Simulation summary

Within PBEsol, cleavage through a sheet of Pd on Fe sites in the (110) plane of Fe in Im-3m (4.55 Pd per nm² or 1 per 4 primitive cells of the plane, neutral cell, cut between atomic planes 1.97 Å apart) (remark: this method missed its lab check) is found to have a change in relaxed cleavage energy per palladium atom (energy of segregation from the crystal to the cleaved surface, negative means embrittlement) of -1.08 eV and a relative change in relaxed W<sub>sep</sub> vs. the pure crystal of -13.4 %. Within r2SCAN+rVV10 on rescaled PBEsol geometries, cleavage along a (0001) plane doped with Pd at Co sites in hexagonal cobalt metal in P6<sub>3</sub>/mmc, hexagonal (Pd coverage 4.78 atoms nm⁻² or 1 per 4 primitive 1×1 cells, no net cell charge, cleavage through a 1.98 Å interlayer gap) (remark: the same calculation in PBEsol missed its lab check) is found to have a change in relaxed cleavage energy per palladium atom (energy of segregation from the crystal to the cleaved surface, negative means embrittlement) of -0.62 eV and a relative change in relaxed W<sub>sep</sub> vs. the pure crystal of -9.2 %. Cleavage along a (111) plane doped with Pd at Al sites in cubic aluminium in Fm-3m, cubic (Pd coverage 3.63 atoms nm⁻² or 1 per 4 primitive 1×1 cells, no net cell charge, cleavage through a 2.30 Å interlayer gap) was studied in r2SCAN+rVV10 on r2SCAN geometries (remark: the same calculation in r2SCAN missed its lab check), where its change in relaxed cleavage energy per palladium atom (energy of segregation from the crystal to the cleaved surface, negative means embrittlement) equals -0.05 eV and its relative change in relaxed W<sub>sep</sub> vs. the pure crystal equals -1.3 %.